formula; symmetry; system; theory; remark; result
Zr4Pt4SiGe3; Pm; -; DFT (PBEsol); -; Debye characteristic temperature from elastic data 374.4 K
Y2STeH2; P-3m1; -; DFT (r2SCAN); -; electron effective mass m* 0.32 mₑ
Fe4IrPdSi2; P-4m2; -; DFT (PBEsol); doubtful; "E_MCA (positive: easy axis, negative: easy plane) 0.030 meV/atom; MCA energy density (+ easy axis, − easy plane) 0.395 MJ/m³"
Cd3Hg4S3Se4; R3m; -; DFT (r2SCAN); doubtful; density of states within about 0.4 eV of the Fermi energy 0.334 states/eV per atom
WSn2O6; P4_2/mnm; -; PET-OMat-S (machine-learned potential); -; compression modulus 186 GPa
Ti3V2C3N2; I4/mmm; lattice fixed to that of Hf3V2C3N2; PBEsol+DMFT; -; "largest screened d-shell local moment in the paramagnetic phase 0.281 μ_B; largest instantaneous d-shell magnetic moment 1.801 μ_B; m*/m_band 1.278"
Sr2TeSeV4O16; C2/m; at 1.5 gigapascals; DFT (r2SCAN); -; "cell length a 16.48 Å; b 5.715 Å; unit-cell edge length c 8.384 Å; volumetric mass density 3.984 g cm⁻³; average nearest-neighbor distance ⟨d_NN⟩ 1.804 Å; shortest O–X distance (X in the first shell) 1.648 Å"
C2N2Se; Cmce; -; HSE06+D3(BJ); without LO-TO splitting; highest phonon wavenumber at q = 0 (without LO–TO splitting) 2318 cm^-1
PtPdNi2; R-3m; no spin; DFT (r2SCAN); -; average volume per atom 13.0 A^3/atom
TiNiCu2; P21/m; +1% biaxial strain in the (001) plane; DFT (r2SCAN); -; "cell length a 5.152 Å; b 3.807 Å; unit-cell edge length c 5.489 Å; volumetric mass density 7.750 g cm⁻³; average nearest-neighbor distance ⟨d_NN⟩ 2.464 Å; shortest Ni–X distance (X in the first shell) 2.412 Å"
Ni3Fe; Pmmm; -; DFT (PBEsol); -; calculated electronic band gap 0.00 eV
wolframite-type nickel molybdate; -; at 5 gigapascals; PBEsol+DMFT; -; "largest screened d-shell local moment in the paramagnetic phase 1.821 μ_B; largest instantaneous d-shell magnetic moment 1.876 μ_B"
NbCrB2; Amm2; -; DFT (PBEsol); -; formation energy per atom -0.62 eV/atom
calcium metaborate (CaB2O4); Cccm; -; LAK; -; electron effective mass m* 1.06 mₑ
CuNCO; Cmcm; -; rVV10; -; frequency of the lowest Γ-point optical mode (negative values denote imaginary frequencies) -71.87 cm^-1
CuAg3Zn2Si2S8; P1; -; DFT (PBEsol); -; hole eff. mass (directional harmonic avg.) 0.706 mₑ